At the r2SCAN + SOC + Boltzmann transport with a constant mean free path level, tetragonal Ir₅Sc₂SiB₂ (space group No. 127) (relaxed using the r2SCAN functional) (remark: the same calculation in r2SCAN missed its lab check; so anisotropic that a polycrystal's value can lie far from the mean) shows an ordinary weak-field Hall coefficient at 295 K (negative if electron-like) (field along a) of -3.97 ×10⁻¹⁰ m³/C, an ordinary weak-field Hall coefficient at 295 K (negative if electron-like) (field along c) of -17.4 ×10⁻¹⁰ m³/C and an ordinary weak-field Hall coefficient at 295 K (negative if electron-like) (averaged over directions) of -8.44 ×10⁻¹⁰ m³/C.